Computed values

According to DFT-HSE06, LuC3O6H3 (space group R3m, No. 160) has a theoretical bandgap energy of 5.8 eV.

At the PBEsol+DMFT level, TiAuAl (space group Cmcm, No. 63) shows a theoretical bandgap energy of 0.0 eV.